DFT results

With vdW-DF2, we obtain for Lu4N3 (I4/mmm) a formation energy of -1.5 eV per atom.
With LDA, we obtain for ZnSb2 (Pna21, No. 33) a calculated smallest direct gap of 0.731 eV.
With SG4, we obtain for Na2SnCl5F (Cm, No. 8) (remark: doubtful: it includes the strain energy of another functional's geometry) a formation energy of -1.5 eV per atom.
Calculations on Mg2CdZnO4 (Cm, No. 8) with r2SCAN+D3(BJ)-ATM yield a static dielectric constant of 8.
With TASK, we obtain for PtCuPS2 (Cmc21) a calculated smallest direct gap of 0.952 eV.
In the lab, Zn3Cu (phase not stated) shows a formation enthalpy of -30.1 kJ/mol (298 K). With HSE, we obtain for Zn3Cu (P63/mmc) a formation energy of -0.1 eV per atom.
Calculations on NaAg4Cl5 (I4/mmm) (+0.75% uniaxial strain along [001]) with HSE yield a volume of 22 Å³ per atom.
With revTPSS, we obtain for ScAlRu2 (Fm-3m, No. 225) a density of states within about 0.4 eV of the Fermi level of 0.937 states/eV per atom and an energy of mixing from ScRu and AlRu in the Pm-3m structure of 37.66 meV/atom.